DFT results

Zr6AgAu (I4/mmm); r²SCAN; plasma frequency ωp 3.14 eV; root mean square (RMS) electron velocity on the Fermi surface 3.57 ×10⁵ m/s; interconnect figure of merit ρλ 19.8 ×10⁻¹⁶ Ω m²; lowest Drude plasma frequency 2.80 eV; largest intraband plasma frequency 3.30 eV; product of resistivity and electron mean free path along the most favourable axis 17.4 ×10⁻¹⁶ Ω m²
LaMg3Ru (P21/m); r²SCAN; orbital-resolved DOS at EF for La 5d (eV⁻¹ per La atom) 0.73; orbital-resolved DOS at EF for La 4f (eV⁻¹ per La atom) 0.089; orbital-resolved DOS at EF for Ru 4d (eV⁻¹ per Ru atom) 0.68
Ni-Zn-Al compound Ni2ZnAl (#123); r²SCAN (remark: metallic, and in good metals electrons carry most of the heat); κe (Wiedemann–Franz, 300 K) 93 W/(m·K); bulk-to-shear modulus ratio 3.10; longitudinal sound velocity 5.75 km/s; transverse speed of sound 2.73 km/s; mean sound velocity vm 3.07 km/s; characteristic Debye temperature Θ 403 K; minimum lattice thermal conductivity 1.2 W/(m·K)
Sr-La-Mg compound Sr4LaMg5 (#123); r²SCAN; magnetic moment per atom 0.03 Bohr magnetons per atom
La-Ru-Ag compound La2RuAg (#225); r²SCAN; reflectance trough wavelength 470 nm; minimum reflectance of the dip 47 %
LaBiO4 (C2/c); r²SCAN; elastic constant C11 233 GPa; elastic constant C12 68.6 GPa; elastic constant C13 109 GPa; elastic constant C22 166 GPa; elastic constant C23 86.5 GPa; elastic constant C33 191 GPa
Cs-Pb compound Cs2Pb3 (#15); r²SCAN; average net Bader charge per Cs atom 0.68 e; average net Bader charge per Pb atom -0.45 e
C22H12S2 (#1); r2SCAN+rVV10; electron effective mass m* along a direction tilted 3° from the reciprocal axis b* 2.6 m_0; mn* at 4° to the bc-plane normal 6.7 m_0; electron effective mass at 2° from the c axis 13 m_0
beta-strontium carbodiimide; r²SCAN; elastic constant C11 85.8 GPa; elastic constant C12 36.0 GPa; elastic constant C13 48.0 GPa; elastic constant C33 149 GPa; elastic constant C44 3.5 GPa; elastic constant C14 -2.2 GPa
LiRa3IrO6 (lithium radium iridium oxide) (#15); r²SCAN; minimum iridium–oxygen bond distance d_min 1.94 Å; minimum lithium–oxygen bond distance d_min 2.23 Å; minimum radium–oxygen bond distance d_min 2.69 Å
Zn-In-Bi compound ZnIn2Bi (#160); r2SCAN+rVV10; R(450 nm) 70 %; R(550 nm) 74 %; R(633 nm) 72 %; R(650 nm) 73 %
MgAu4In (Cmmm); r²SCAN; EFG Vzz (Mg) -0.67 ×10²¹ V/m²; ηQ(Mg) 0.23; Mg NQCC (absolute value) 3.20 MHz; position of the highest-frequency peak in the magnesium NQR spectrum 0.952 MHz; EFG Vzz (In) -0.73 ×10²¹ V/m²; ηQ(In) 0.83